## gaseous Ta(NEt2)3⁻, doublet, anion of: tris(diethylamido)tantalum
ωB97X-D3(BJ) results
remark: more diffuse functions might bind the anion more; the ion is at best metastable
Hirshfeld charge of the tantalum atom: 0.19 e
least positive Hirshfeld charge on one diethylamido ligand: -0.42 e
most positive Hirshfeld charge on one diethylamido ligand: -0.35 e
Hirshfeld N_α − N_β for the Ta atom: 0.87
lowest Hirshfeld spin population on one diethylamido ligand: 0.02
highest Hirshfeld spin population on one diethylamido ligand: 0.05

## Ag1 Hf2 in No. 139, r2SCAN structure
LAK results
ρλ along the a axis at constant λ: 19.0 ×10⁻¹⁶ Ω m²
ρ₀λ product along c (constant mean free path approximation): 30.3 ×10⁻¹⁶ Ω m²
resistivity-mean free path product ρλ in the constant-λ approximation (from the orientationally averaged conductivity): 21.7 ×10⁻¹⁶ Ω m²